Relaxed structures from a DFT study of interstitial Li at the perfect basal screw dislocation in AlN (P63mc)

They can include metastable forms and reference structures, such as a clean host or a free molecule. Learned potentials proposed many of the starting structures, and made any amorphous part.

The defect in the perfect supercell (Al288LiN288, charge -1), relaxed in r2SCAN:
577
Lattice="16.144 -14.9349 0 16.144 14.9349 0 0 0 12.4276" pbc="T T T"
N 23.323 -8.067 0.002
N 28.694 -3.098 0.003
Al 3.594 -2.524 0.023
Al 25.114 -2.507 -0.001
N 25.107 -0.608 0.001
N 30.464 -0.604 0.017
Al 23.316 -0.021 -0.001
Al 28.688 -0.015 0.007
N 7.176 1.888 0.002
Al 8.967 2.47 0
N 8.973 4.373 0
N 14.35 4.365 -0.001
N 19.729 4.362 -0.001
Al 17.936 4.953 0
N 17.936 6.848 0.001
N 12.555 6.854 -0.001
Al 14.35 7.441 0.004
Al 19.729 7.441 -0.001
N 14.346 9.333 0.011
N 19.732 9.333 0.003
Al 12.56 9.939 0.001
Al 17.937 9.931 0.002
N 17.941 -12.972 0.065
N 3.643 -0.666 0.141
Al 17.035 -7.481 1.549
Al 9.858 -4.995 1.549
Al 15.242 -4.997 1.55
Al 20.628 -4.995 1.549
N 9.861 -3.095 1.547
N 15.244 -3.097 1.55
Al 11.654 -2.507 1.548
Al 17.038 -2.51 1.55
N 0.949 -0.553 1.539
N 11.659 -0.607 1.548
Al 9.862 -0.019 1.544
Al 15.245 -0.022 1.55
Al 31.433 -0.01 1.535
Li 2.611 0.961 1.483
Al 6.264 2.464 1.546
N 15.261 11.852 1.549
Al 17.062 12.486 1.526
N 15.221 -13.034 1.555
Al 16.974 -12.396 1.568
N 11.653 -10.561 1.551
N 17.021 -10.515 1.567
Al 15.226 -9.954 1.553
Al 20.631 -9.954 1.551
N 9.86 -8.076 1.55
N 15.236 -8.058 1.551
N 20.631 -8.059 1.554
Al 11.653 -7.484 1.55
Al 22.426 -7.477 1.551
N 6.284 -5.596 1.551
N 11.654 -5.584 1.55
N 17.037 -5.581 1.55
N 22.424 -5.579 1.552
Al 26.013 -4.995 1.552
N 4.503 -3.126 1.576
N 20.628 -3.096 1.551
N 26.009 -3.096 1.554
Al 6.296 -2.533 1.554
Al 22.422 -2.509 1.551
Al 27.805 -2.504 1.554
N 6.36 -0.632 1.571
N 17.038 -0.611 1.55
N 22.419 -0.61 1.552
N 27.792 -0.605 1.559
Al 4.603 -0.105 1.59
Al 20.626 -0.023 1.551
Al 26.005 -0.018 1.555
N 4.45 1.852 1.55
N 9.868 1.882 1.551
N 15.246 1.877 1.551
N 20.625 1.876 1.552
N 26.003 1.882 1.552
Al 11.66 2.469 1.551
Al 17.039 2.465 1.552
Al 22.419 2.467 1.552
Al 27.798 2.473 1.551
N 6.272 4.369 1.551
N 11.662 4.369 1.553
N 17.04 4.362 1.553
N 22.419 4.365 1.552
Al 9.87 4.961 1.551
Al 15.248 4.955 1.553
Al 20.625 4.955 1.553
Al 26.004 4.96 1.551
N 9.869 6.861 1.552
N 15.248 6.85 1.555
N 20.627 6.852 1.555
Al 17.041 7.447 1.554
Al 22.421 7.444 1.551
Al 11.663 7.451 1.552
N 11.66 9.349 1.555
N 17.041 9.341 1.557
Al 20.63 9.922 1.559
Al 15.256 9.951 1.551
N 17.95 -13.08 3.084
Al 14.334 -12.461 3.108
N 14.339 -10.557 3.106
N 19.73 -10.545 3.105
Al 12.547 -9.972 3.106
Al 17.934 -9.95 3.109
N 12.549 -8.071 3.105
N 17.938 -8.056 3.106
N 23.322 -8.072 3.103
Al 8.965 -7.487 3.105
Al 14.342 -7.479 3.106
Al 19.733 -7.473 3.105
N 8.969 -5.59 3.105
N 14.344 -5.58 3.105
N 19.73 -5.576 3.104
N 25.114 -5.584 3.106
Al 7.174 -5.003 3.108
Al 12.55 -4.995 3.104
Al 17.934 -4.994 3.103
Al 23.322 -4.993 3.105
N 7.186 -3.107 3.113
N 12.553 -3.096 3.103
N 17.935 -3.095 3.104
N 23.319 -3.094 3.105
N 28.706 -3.091 3.105
Al 3.592 -2.509 3.108
Al 8.973 -2.509 3.107
Al 14.346 -2.508 3.103
Al 19.73 -2.509 3.104
Al 25.115 -2.506 3.106
N 3.585 -0.593 3.119
N 8.993 -0.608 3.112
N 14.35 -0.609 3.103
N 19.728 -0.61 3.104
N 25.108 -0.607 3.108
N 30.506 -0.596 3.104
Al 7.209 -0.017 3.119
Al 12.556 -0.02 3.102
Al 17.935 -0.023 3.104
Al 23.317 -0.02 3.106
Al 28.708 -0.018 3.103
N 7.174 1.886 3.102
N 12.558 1.88 3.104
N 17.936 1.875 3.105
N 23.315 1.879 3.105
N 28.689 1.884 3.107
Al 3.606 2.504 3.139
Al 8.97 2.474 3.102
Al 14.35 2.468 3.105
Al 19.729 2.465 3.105
Al 25.108 2.47 3.105
N 8.971 4.374 3.104
N 14.351 4.366 3.106
N 19.729 4.363 3.105
N 25.108 4.369 3.105
Al 7.176 4.962 3.102
Al 12.56 4.961 3.104
Al 17.936 4.955 3.106
Al 23.315 4.957 3.105
N 12.56 6.86 3.105
N 17.935 6.852 3.108
N 23.316 6.854 3.106
Al 19.727 7.446 3.108
Al 8.972 7.451 3.104
Al 14.354 7.453 3.104
N 19.725 9.341 3.11
N 14.354 9.351 3.104
Al 12.563 9.944 3.105
Al 17.935 9.952 3.104
N 17.934 11.858 3.109
Al 14.363 12.438 3.102
Al 1.739 -0.109 3.196
Al 17.046 -12.471 4.647
N 17.04 -10.564 4.647
N 15.246 -13.048 4.654
N 11.651 -10.563 4.658
Al 15.243 -9.974 4.656
Al 20.633 -9.962 4.662
N 9.861 -8.076 4.659
N 15.244 -8.07 4.656
N 20.631 -8.064 4.656
Al 11.653 -7.484 4.658
Al 17.036 -7.475 4.657
Al 22.426 -7.482 4.656
N 6.276 -5.593 4.66
N 11.656 -5.585 4.658
N 17.036 -5.577 4.657
N 22.423 -5.582 4.657
Al 9.862 -4.997 4.659
Al 15.241 -4.993 4.658
Al 20.629 -4.993 4.658
Al 26.015 -4.994 4.658
N 4.487 -3.1 4.66
N 9.87 -3.099 4.66
N 15.243 -3.094 4.658
N 20.628 -3.094 4.658
N 26.013 -3.094 4.658
Al 6.279 -2.509 4.66
Al 11.659 -2.507 4.659
Al 17.038 -2.509 4.658
Al 22.422 -2.507 4.658
Al 27.811 -2.504 4.66
N 0.87 -0.627 4.728
N 6.288 -0.604 4.654
N 11.67 -0.608 4.659
N 17.038 -0.611 4.658
N 22.418 -0.609 4.658
N 27.806 -0.604 4.66
Al 4.489 -0.009 4.661
Al 9.88 -0.016 4.66
Al 15.244 -0.022 4.658
Al 20.625 -0.022 4.658
Al 26.012 -0.019 4.659
Al 31.377 -0.018 4.677
N 4.497 1.897 4.665
N 9.87 1.885 4.655
N 15.246 1.876 4.658
N 20.625 1.876 4.658
N 26.003 1.881 4.659
Al 6.288 2.478 4.662
Al 11.662 2.472 4.657
Al 17.039 2.465 4.658
Al 22.419 2.467 4.658
Al 27.796 2.47 4.66
N 6.282 4.38 4.656
N 11.663 4.371 4.657
N 17.039 4.363 4.658
N 22.419 4.364 4.658
Al 9.869 4.963 4.656
Al 15.248 4.96 4.658
Al 20.625 4.954 4.658
Al 26.003 4.959 4.659
N 20.626 6.849 4.658
N 9.87 6.863 4.657
N 15.248 6.859 4.659
Al 22.418 7.445 4.659
Al 11.664 7.452 4.658
Al 17.042 7.453 4.659
N 11.664 9.352 4.659
N 17.042 9.354 4.661
Al 15.246 9.941 4.662
Al 20.625 9.937 4.661
N 15.24 11.836 4.665
Al 17.035 12.41 4.686
N 17.94 -13.044 6.193
Al 14.345 -12.463 6.212
N 14.341 -10.559 6.206
N 19.731 -10.552 6.207
Al 12.55 -9.974 6.21
Al 17.935 -9.965 6.202
N 12.55 -8.073 6.21
N 17.938 -8.063 6.204
N 23.324 -8.069 6.208
Al 8.963 -7.487 6.212
Al 14.344 -7.483 6.21
Al 19.731 -7.478 6.209
N 8.967 -5.588 6.211
N 14.345 -5.583 6.21
N 19.73 -5.579 6.209
N 25.115 -5.583 6.21
Al 7.171 -4.998 6.214
Al 12.55 -4.996 6.212
Al 17.935 -4.996 6.212
Al 23.322 -4.995 6.21
N 7.18 -3.101 6.21
N 12.554 -3.096 6.214
N 17.935 -3.096 6.211
N 23.319 -3.095 6.21
N 28.701 -3.094 6.216
Al 3.591 -2.507 6.218
Al 8.968 -2.506 6.211
Al 14.347 -2.509 6.213
Al 19.73 -2.51 6.212
Al 25.114 -2.507 6.211
N 3.594 -0.606 6.185
N 8.983 -0.606 6.205
N 14.35 -0.61 6.213
N 19.729 -0.611 6.212
N 25.107 -0.608 6.209
N 30.491 -0.602 6.23
Al 7.191 -0.014 6.207
Al 12.556 -0.019 6.214
Al 17.935 -0.023 6.212
Al 23.316 -0.021 6.211
Al 28.701 -0.017 6.22
N 7.186 1.889 6.207
N 12.558 1.88 6.21
N 17.935 1.875 6.212
N 23.314 1.878 6.212
N 28.693 1.885 6.211
Al 3.587 2.477 6.22
Al 8.975 2.474 6.211
Al 14.351 2.468 6.211
Al 19.729 2.465 6.212
Al 25.108 2.469 6.212
N 8.975 4.375 6.209
N 14.351 4.366 6.21
N 19.729 4.362 6.212
N 25.108 4.368 6.212
Al 7.18 4.965 6.21
Al 12.559 4.96 6.211
Al 17.935 4.953 6.211
Al 23.315 4.955 6.212
N 17.935 6.849 6.21
N 12.559 6.859 6.211
N 23.316 6.852 6.211
Al 19.728 7.439 6.21
Al 8.973 7.452 6.21
Al 14.353 7.45 6.214
N 14.352 9.348 6.216
N 19.727 9.331 6.208
Al 12.561 9.942 6.214
Al 17.938 9.939 6.223
N 17.94 11.835 6.232
Al 14.356 12.435 6.225
Al 1.799 -0.016 6.272
Al 17.027 -12.44 7.737
N 17.025 -10.531 7.74
N 4.501 -3.144 7.741
N 6.308 -0.606 7.741
Al 4.511 -0.029 7.728
N 15.237 -13.043 7.758
N 11.654 -10.561 7.764
Al 15.237 -9.966 7.759
Al 20.632 -9.964 7.759
N 9.86 -8.076 7.766
N 15.237 -8.065 7.763
N 20.632 -8.062 7.758
Al 11.653 -7.485 7.765
Al 17.037 -7.49 7.763
Al 22.426 -7.48 7.762
N 6.285 -5.602 7.766
N 11.653 -5.585 7.765
N 17.037 -5.586 7.763
N 22.424 -5.58 7.763
Al 9.858 -4.994 7.767
Al 15.243 -4.999 7.764
Al 20.628 -4.997 7.765
Al 26.012 -4.995 7.765
N 9.86 -3.095 7.768
N 15.245 -3.098 7.765
N 20.627 -3.097 7.764
N 26.006 -3.097 7.764
Al 6.273 -2.506 7.763
Al 11.652 -2.507 7.767
Al 17.038 -2.511 7.765
Al 22.422 -2.51 7.765
Al 27.801 -2.505 7.766
N 0.924 -0.577 7.824
N 11.657 -0.607 7.766
N 17.039 -0.611 7.765
N 22.419 -0.61 7.765
N 27.785 -0.606 7.761
Al 9.857 -0.018 7.77
Al 15.245 -0.022 7.766
Al 20.626 -0.023 7.765
Al 26.001 -0.018 7.763
Al 31.419 -0.017 7.793
N 4.494 1.887 7.756
N 9.872 1.883 7.762
N 15.246 1.877 7.765
N 20.625 1.875 7.765
N 26.004 1.882 7.765
Al 6.281 2.474 7.764
Al 11.662 2.47 7.764
Al 17.04 2.465 7.765
Al 22.419 2.466 7.765
Al 27.8 2.473 7.766
N 6.284 4.381 7.761
N 11.664 4.369 7.763
N 17.04 4.361 7.765
N 22.419 4.364 7.765
Al 9.871 4.962 7.763
Al 15.247 4.953 7.764
Al 20.626 4.953 7.765
Al 26.005 4.96 7.766
N 15.246 6.847 7.764
N 20.627 6.848 7.764
N 9.869 6.862 7.763
Al 11.663 7.45 7.765
Al 17.039 7.439 7.765
Al 22.422 7.441 7.766
N 11.659 9.348 7.764
N 17.038 9.329 7.765
Al 15.254 9.943 7.77
Al 20.631 9.914 7.759
N 15.254 11.842 7.774
Al 17.057 12.466 7.801
N 3.662 -0.704 9.184
N 17.924 -12.95 9.261
Al 14.356 -12.465 9.319
N 14.346 -10.559 9.317
N 19.738 -10.531 9.307
Al 12.553 -9.975 9.318
Al 17.932 -9.986 9.308
N 12.55 -8.073 9.318
N 17.934 -8.073 9.315
N 23.325 -8.065 9.313
Al 8.961 -7.484 9.319
Al 14.344 -7.484 9.318
Al 19.729 -7.489 9.315
N 8.962 -5.585 9.319
N 14.344 -5.583 9.318
N 19.73 -5.585 9.316
N 25.116 -5.583 9.319
Al 7.164 -4.99 9.322
Al 12.55 -4.996 9.318
Al 17.935 -5 9.317
Al 23.322 -4.997 9.318
N 7.162 -3.091 9.324
N 12.553 -3.096 9.318
N 17.936 -3.099 9.318
N 23.318 -3.097 9.318
N 28.69 -3.101 9.317
Al 3.598 -2.54 9.294
Al 8.952 -2.501 9.321
Al 14.346 -2.51 9.318
Al 19.73 -2.512 9.318
Al 25.113 -2.508 9.319
N 8.956 -0.602 9.32
N 14.348 -0.61 9.318
N 19.729 -0.612 9.319
N 25.106 -0.608 9.319
N 30.446 -0.608 9.305
Al 7.137 -0.016 9.333
Al 12.553 -0.02 9.318
Al 17.936 -0.024 9.319
Al 23.315 -0.022 9.319
Al 28.68 -0.014 9.313
N 7.188 1.891 9.309
N 12.557 1.88 9.319
N 17.936 1.875 9.319
N 23.314 1.877 9.319
N 28.694 1.889 9.319
Al 3.583 2.493 9.308
Al 8.972 2.471 9.314
Al 14.349 2.467 9.319
Al 19.729 2.464 9.319
Al 25.108 2.469 9.319
N 8.978 4.374 9.315
N 14.35 4.365 9.319
N 19.73 4.361 9.319
N 25.108 4.368 9.319
Al 7.185 4.969 9.313
Al 12.557 4.956 9.319
Al 17.936 4.951 9.319
Al 23.315 4.954 9.319
N 17.936 6.846 9.319
N 23.316 6.85 9.32
N 12.554 6.853 9.318
Al 14.349 7.439 9.315
Al 19.731 7.437 9.32
Al 8.974 7.452 9.317
N 14.344 9.33 9.311
N 19.734 9.327 9.318
Al 12.558 9.937 9.319
Al 17.939 9.919 9.318
N 17.942 11.796 9.322
Al 14.345 12.428 9.325
Al 1.915 0.042 9.498
N 4.525 1.975 10.85
N 16.851 14.185 10.821
N 15.253 -13.056 10.875
Al 17.073 -12.47 10.866
N 11.652 -10.561 10.871
N 17.038 -10.551 10.875
Al 15.247 -9.974 10.87
Al 20.643 -9.966 10.858
N 9.859 -8.075 10.871
N 15.241 -8.07 10.871
N 20.634 -8.062 10.869
Al 11.652 -7.485 10.871
Al 17.038 -7.488 10.868
Al 22.427 -7.485 10.87
N 6.275 -5.599 10.871
N 11.653 -5.585 10.871
N 17.037 -5.585 10.87
N 22.425 -5.583 10.872
Al 9.858 -4.994 10.87
Al 15.243 -4.997 10.87
Al 20.629 -5 10.87
Al 26.014 -4.995 10.873
N 4.473 -3.118 10.879
N 9.861 -3.095 10.869
N 15.244 -3.097 10.871
N 20.627 -3.099 10.871
N 26.007 -3.096 10.873
Al 6.24 -2.464 10.87
Al 11.651 -2.506 10.87
Al 17.038 -2.511 10.871
Al 22.422 -2.51 10.872
Al 27.804 -2.507 10.874
N 6.213 -0.574 10.872
N 11.656 -0.606 10.87
N 17.039 -0.612 10.872
N 22.419 -0.61 10.873
N 27.792 -0.606 10.875
Al 4.222 0.05 10.853
Al 9.857 -0.017 10.867
Al 15.245 -0.022 10.871
Al 20.626 -0.023 10.872
Al 26.004 -0.019 10.874
Al 31.331 -0.036 10.867
N 9.866 1.885 10.872
N 15.246 1.876 10.872
N 20.625 1.875 10.873
N 26.002 1.881 10.872
Al 6.3 2.486 10.861
Al 11.658 2.469 10.872
Al 17.039 2.465 10.873
Al 22.419 2.465 10.873
Al 27.798 2.473 10.871
N 6.301 4.398 10.869
N 11.661 4.368 10.873
N 17.039 4.362 10.873
N 22.419 4.363 10.873
Al 9.867 4.96 10.872
Al 15.246 4.954 10.873
Al 20.626 4.952 10.873
Al 26.004 4.96 10.871
N 20.626 6.846 10.874
N 9.867 6.861 10.872
N 15.244 6.851 10.874
Al 11.662 7.447 10.873
Al 17.04 7.439 10.874
Al 22.418 7.443 10.872
N 11.661 9.346 10.874
N 17.036 9.331 10.876
Al 15.232 9.906 10.874
Al 20.624 9.932 10.874
N 15.201 11.778 10.874
Al 17 12.36 10.863
Al 1.921 0.014 12.003
Al 14.344 -12.462 12.418
N 14.343 -10.556 12.424
N 19.74 -10.519 12.425
Al 12.55 -9.973 12.424
Al 17.932 -9.968 12.425
N 12.549 -8.072 12.424
N 17.935 -8.064 12.425
Al 8.962 -7.485 12.425
Al 14.342 -7.48 12.421
Al 19.731 -7.484 12.422
N 8.964 -5.587 12.424
N 14.344 -5.581 12.423
N 19.731 -5.582 12.425
N 25.115 -5.584 12.426
Al 7.167 -4.995 12.418
Al 12.549 -4.995 12.423
Al 17.935 -4.999 12.423
Al 23.322 -4.995 12.425
N 7.169 -3.098 12.414
N 12.552 -3.095 12.423
N 17.936 -3.098 12.424
N 23.319 -3.096 12.426
Al 8.958 -2.502 12.419
Al 14.345 -2.509 12.424
Al 19.73 -2.511 12.424
N 8.965 -0.603 12.418
N 14.348 -0.61 12.424
N 19.729 -0.612 12.425
Al 7.155 -0.018 12.393
Al 12.553 -0.02 12.423
Al 17.935 -0.023 12.425
N 12.556 1.88 12.425
N 17.936 1.875 12.426
N 23.314 1.878 12.426
N 28.69 1.888 12.424
Al 3.61 2.533 12.364
Al 14.349 2.467 12.426
Al 19.729 2.465 12.426
Al 25.108 2.469 12.426
N 25.108 4.368 12.425
Al 7.18 4.966 12.426
Al 12.557 4.957 12.426
Al 23.315 4.955 12.425
N 23.316 6.852 12.425
Al 8.973 7.452 12.426
N 17.938 11.816 12.424
Al 14.35 12.43 12.425
